DFT results

formula, case, method, remark, "log10 of the equilibrium site occupancy (fraction of sites) by the intact molecule at 250 °C, neglecting reactions"
clean C54-TiSi2(001) surface, "H2O adsorbed on a full inhibitor layer of acetylacetone (enol) (bound by Hacac → C5H7O2* + H*; 2.6 per nm²), 1.57 nm² cell, gas at 10 Pa", transition-state theory on rev-vdW-DF2//r2SCAN+rVV10, r2SCAN+rVV10 missed its lab check on layers' densities and losses; includes a rearrangement of the surface; the slab has a lower form, -8.4
GaN(0001) slab in which three of every four top gallium atoms carry OH and the fourth carries H2O, "MoO2Cl2 adsorbed, 1.05 nm² cell, gas at 10 Pa", transition-state theory on r2SCAN+rVV10, not checked against measurements; includes a rearrangement of the surface; the polar slab has an unscreened field; the slab has a lower form, -0.4